Simulation summary

crystal & theory & result \\
\hline
film of NbRu(110) (P4/mmm) on Cu(111) (Fm-3m) & r2SCAN+rVV10 & separation work 3.87 J m⁻²; shortest nearest-neighbor distance across the interface 2.53 Å; Φ(NbRu) − Φ(Cu) -0.420 eV \\
film of LaP(100) (Fm-3m) on CaO(100) (Fm-3m) & r2SCAN+rVV10 & separation work 0.583 J m⁻²; shortest nearest-neighbor distance across the interface 2.50 Å; interface dipole potential step ΔV 1.20 eV \\
Pm-3m BaMoO3(100) on P63/mmc Ti2AlC(0001) & r2SCAN+rVV10 & separation work 3.64 J m⁻²; shortest nearest-neighbor distance across the interface 2.04 Å; Φ(BaMoO3) − Φ(Ti2AlC) -1.57 eV \\
Ir(001) coating on rock salt-structured TiN(110) & r2SCAN+rVV10 & ideal work of separation (W_sep) 4.24 J m⁻²; work of adhesion (capped at twice the metal surface energy) 4.24 J m⁻²; equilibrium contact angle 78.9 °; film–substrate separation 2.00 Å \\
film of Pd7Se2(100) (P2_1/c) on FeSn2(110) (I4/mcm) & r2SCAN+rVV10 & separation work 2.61 J m⁻²; shortest nearest-neighbor distance across the interface 2.52 Å; Φ(Pd7Se2) − Φ(FeSn2) 0.561 eV \\
film of Na(100) (Im-3m) on NdSb(100) (Fm-3m) & r2SCAN+rVV10 & separation work 0.617 J m⁻²; shortest nearest-neighbor distance across the interface 3.07 Å; Φ(Na) − Φ(NdSb) -1.27 eV \\
film of InGaP2(100) (P-4m2) [zincblende (110)] on BaSiN2(010) (Cmce) & r2SCAN+rVV10 & separation work 0.475 J m⁻²; shortest nearest-neighbor distance across the interface 3.52 Å; interface dipole potential step ΔV 2.57 eV \\
film of NaCl(100) (Fm-3m) on ZrOS(100) (P2_13) & r2SCAN+rVV10 & separation work 0.887 J m⁻²; shortest nearest-neighbor distance across the interface 2.41 Å; interface dipole potential step ΔV -0.594 eV \\